Computed values

Task: estimate the r2SCAN + defect scattering theory result for off-center H on Al's site in Al3Ti (I4/mmm) (the 4d Al site, D022 structure) (remark: not checked against measurements).
Answer: average residual resistivity per at.% over crystal directions, dilute limit 16.8 μΩ cm per at.%, specific residual resistivity along the a axis (dilute limit) 13.2 μΩ cm per at.% and specific residual resistivity along the c axis (dilute limit) 23.9 μΩ cm per at.%

Q: What does r2SCAN-D4//ωB97X-D3(BJ) give for the protonolysis reaction NbI5(g) + CH3OH(g) → Nb(CH3O)I4(g) + HI(g) (remark: the same calculation in ωB97M-V missed its lab check on transition metals' reaction enthalpies)?
A: The H(products) − H(reactants) at 298 K is -53.1 kJ mol⁻¹.

Q: What does r2SCAN give for bcc Mo asymmetric Σ75 (3 -4 0)/(2 -11 10) GB, 52.2° misorientation, with interstitial O (site ranked 1 of 142 from the most stable by a learned potential, 0.67 solute atoms per nm²)?
A: The minimum O–Mo separation is 2.05 angstrom, the q_Bader(O solute) is -1.24 e and the Voronoi volume of the oxygen solute atom is 12.0 Å^3.

Q: What does PBE0-D3(BJ)//ωB97X-D3(BJ) give for the gas-phase dissociative electron attachment e⁻ + MoCl4(PMe3)2 → MoCl3(PMe3)2 + Cl⁻ (remark: not checked against measurements)?
A: The thermodynamic threshold (T = 0 K) is -0.32 eV.

Q: What does PBE0-D3(BJ) give for gaseous Ti(NMe2)3(OPh)?
A: The dipole moment of the molecule, μ is 2.09 D, the HOMO energy level is -6.01 eV, the calculated ΔE_HOMO-LUMO is 5.34 eV, the E_ZPE is 892.0 kJ mol⁻¹, the standard absolute molar entropy, 298 K is 646 J/(mol K) and the harmonic wavenumber of the strongest infrared band is 2976 cm-1.

Q: What does harmonic transition-state theory on rev-vdW-DF2 give for the reaction Ti(NH2)Cl3* + H* → Ti(NH2)Cl2* + HCl* on the N/Ti-terminated TiN(100) surface (remark: this method missed its lab check on barriers; freeing the products takes more than this barrier; only an estimate, as no saddle converged; a reactant or product has no intact minimum)?
A: The 200 °C forward rate constant per site at unit coverages, log10(k/s⁻¹) is -8.7, the 300 °C forward rate constant per site at unit coverages, log10(k/s⁻¹) is -4.7 and the 400 °C forward rate constant per site at unit coverages, log10(k/s⁻¹) is -1.9.

Q: What does r2SCAN give for a Zn atom (bonded to 4 O; 2.43 Å from the defect) at interstitial H (charge -1; as a hydroxyl; nearest metals Zn at 2.4 Å, Zn at 2.5 Å, In at 2.7 Å, Zn at 2.8 Å and Zn at 3.3 Å) in amorphous In-Ga-Zn oxide (In:Ga:Zn = 1:1:2) (remark: such values missed their lab check; a learned potential made the glass; metals trap two of the electrons, and in HSE06 such forms are almost never as stable as charge +1; includes a lasting rearrangement of the glass)?
A: The C_Q(⁶⁷Zn) is 18.0 MHz and the quadrupolar asymmetry is 0.25.

Task: estimate the PBEsol result for a Ga-for-In substitution in zincblende indium arsenide (neutral) (remark: the host's gap nearly or wholly closes in this functional).
Answer: k_stretch(Ga–As) for the 4 nearest As atoms 4.5 eV/Å²

Q: What does harmonic transition-state theory on optB88-vdW//rev-vdW-DF2 give for SiCl2I_ads → SiCl2_ads + I_ads on silicon-terminated NbSi2(10-12) (remark: the same calculation in rev-vdW-DF2 missed its lab check on barriers)?
A: The log₁₀ of the forward rate constant kf (s⁻¹) at 200 °C is 11.8, the log₁₀ of the forward rate constant kf (s⁻¹) at 300 °C is 11.9, the log₁₀ of the forward rate constant kf (s⁻¹) at 400 °C is 12.0 and the log10(k_rev/s⁻¹) at 300 °C, per site at unit coverages is 8.2.

Task: estimate the HSE06 on r2SCAN geometries result for an O atom (bonded to 3 In and 1 Ga at 2.01 to 2.36 Å) in a-InGaZnO (In:Ga:Zn = 4:2:3) (defect-free, quenched sample 4) (remark: such values missed their lab check; a learned potential made the glass).
Answer: ¹⁷O quadrupole coupling C_Q (eQV_zz/h) 3.24 MHz

Task: estimate the r2SCAN with semicore states result for an O atom (bonded to 3 In and 1 Ga at 2.01 to 2.27 Å) in a-InGaZnO (In:Ga:Zn = 2:1:1) (defect-free, quenched sample 4) (remark: such values missed their lab check; a learned potential made the glass; the sign means little, as η is near 1).
Answer: ¹⁷O quadrupole coupling C_Q (eQV_zz/h) -1.95 MHz

Q: What does transition-state theory on ωB97M-V//r2SCAN+rVV10 give for the reaction O-H* + Ru(tmm)(CO)3 → O-Ru(CO)3(tmm·H)* (Ru(tmm)(CO)3 = tricarbonyl(trimethylenemethane)ruthenium) at a full inhibitor layer of HCOOH (bound by HCOOH + OH* → CHO2* + H2O; 1.4 per nm²), less one molecule per cell, on methylated a-SiO2 slab modeling SiOCH, bearing 2.8 Si-CH3 groups and 1.4 OH groups per nm² (1.45 nm² cell, gas at 10 Pa) (remark: not checked against measurements; one patch of a glass that a learned potential made; the product can fall back, so it assumes a further step that takes 1 s; the slab may have a lower form; with estimated vibrations)?
A: The log10 of the site-normalized net reaction rate in s⁻¹ at 150 °C, with competing channels neglected is -27.3, the log10 of the site-normalized net reaction rate in s⁻¹ at 250 °C, with competing channels neglected is -24.1 and the log10 of the site-normalized net reaction rate in s⁻¹ at 350 °C, with competing channels neglected is -22.4.

Q: What does RPBE give for pseudomorphic Zn/Zr(0001) (remark: the same calculation in r2SCAN+rVV10 missed its lab check on wetting; the slab's magnetism may be an artefact)?
A: The layer 1 addition energy per atom, relative to the equilibrium bulk metal (negative: wets) is -0.35 eV, the layer-resolved formation energy per atom, ML 2, relative to unstrained bulk metal is 0.00 eV, the layer-resolved formation energy per atom, ML 3, relative to unstrained bulk metal is 0.00 eV, the Δγ = (EML/sub − E_sub − N E_bulk)/A is -0.61 J/m2, the −E_ads per atom for the first monolayer, relative to free atoms (positive = bound) is 1.09 eV and the energy per atom to bury the first monolayer beneath the top substrate layer is 0.36 eV.

Task: estimate the PBE0-D3(BJ)//ωB97X-D3(BJ) result for the gas-phase addition MoOF4 + NH3 → Mo(NH2)(OH)F4 (remark: not checked against measurements).
Answer: H(products) − H(reactants) at 298 K 53.3 kJ mol⁻¹

Task: estimate the PBEsol result for S diffusing interstitially in β-gallium(III) oxide (C2/m) (path: the lowest for long-range travel along one line, charge +2) (remark: a rival form or path lies close; not checked against measurements).
Answer: lowest principal component of the activation elastic dipole tensor, transition state minus the orientation average of the ground state (positive if the crystal expands) -12.4 eV, ΔP2 (ΔP1 ≤ ΔP2 ≤ ΔP3), principal values of the saddle-point elastic dipole minus the orientation-averaged ground-state dipole, positive = expansive -0.9 eV and max. principal value of the migration dipole tensor, transition state minus orientational average of the ground state (> 0 for expansion) 3.1 eV

Task: estimate the r2SCAN result for a single N-for-O substitution in an amorphous oxide with cation composition In:Ga:Zn = 5:1:3 (at an O site originally bonded to Zn at 1.91 Å, Zn at 1.99 Å, In at 2.25 Å) (remark: a learned potential made the glass; not checked against measurements, and a related check on crystals missed; a single hole may be bound too weakly; one site in one model).
Answer: trap depth Ec − Et (+/0) 0.22 eV, trap depth Ec − Et (0/−) 0.35 eV, trap level Et − Ev (+/0) 0.62 eV and trap level Et − Ev (0/−) 0.49 eV